rVV10 run on Rh2Ni2AsP (space group P4mm), Ir substituting for Rh (next to 1 P), 1 in 8 finished: energy of substitution = 0.9 eV
vdW-DF3-opt1 run on Sc6FeZn5 (space group #12), Y dopant on a Sc site (YSc) (next to 1 Fe, 6 Sc and 7 Zn), 1 in every 12 substituted finished: energy of substitution = 0.3 eV
rVV10 run on Hf2PSe2 (space group #166), Nb dopant on a Hf site (NbHf), 1 in every 14 substituted finished: energy of substitution = 1.1 eV
vdW-DF-C09 run on Chevrel-phase Mo3S4, Se dopant on a S site (SeS) (3-fold site), 1 in every 16 substituted (remark: doubtful: it includes the strain energy of another functional's geometry) finished: energy of substitution = 0.7 eV
MACE-MPA-0 (machine-learned potential) run on SrMgRh2Ge2 (space group #99), As dopant on a Ge site (AsGe) (site 1 of 2), 1 in every 8 substituted finished: energy of substitution = -0.1 eV
DFT (r2SCAN) run on sodium ferrite (NaFeO2) (space group #7), Cl dopant on an O site (ClO) (site 2 of 2), 1 in every 16 substituted finished: energy of substitution = 1.9 eV
PET-OMat-S (machine-learned potential) run on IrSnSe4 (space group #12), S dopant on a Se site (SSe) (next to 1 Ir and 2 Sn), 1 in every 24 substituted (remark: doubtful: it includes the strain energy of another functional's geometry) finished: energy of substitution = 0.0 eV
DFT (PBEsol) run on BaRh4O8 (space group #166), P dopant on an O site (PO) (site 1 of 2), 1 in every 16 substituted finished: energy of substitution = 1.9 eV
vdW-DF run on MgZn2O3 (space group Amm2), Fe substituting for Zn (site 3 of 4), 1 in 8 (remark: doubtful: it includes the strain energy of another functional's geometry) finished: energy of substitution = 1.2 eV
hybrid DFT (HSE06) run on Hf2Ni2Si3 (space group #11), As dopant on a Si site (AsSi) (3-fold site), 1 in every 12 substituted finished: energy of substitution = 0.7 eV
DFT (PBEsol) run on barite-type barium chromate, vanadium dopant on a Cr site, 1 in every 8 substituted finished: energy of substitution = 0.6 eV
SevenNet-l3i5 (machine-learned potential) run on La5Si3O (space group #193), B dopant on an O site (BO), 1 in every 4 substituted finished: energy of substitution = 6.8 eV
DFT (PBEsol) run on TiCoNiGa (space group #216), Hf dopant on a Ti site (HfTi), 1 in every 8 substituted finished: energy of substitution = 0.2 eV
DFT (r2SCAN) run on Ti2In (space group #139), Pb dopant on an In site (PbIn), 1 in every 9 substituted finished: energy of substitution = 0.3 eV
SG4 run on Mg2NbIn (space group #123), Zn dopant on an In site (ZnIn), 1 in every 8 substituted finished: energy of substitution = 0.3 eV
r2SCAN+SOC run on ThSi2-type yttrium disilicide (space group #141), Cd dopant on an Y site (CdY), 1 in every 18 substituted (remark: doubtful: it includes the strain energy of another functional's geometry) finished: energy of substitution = 3.9 eV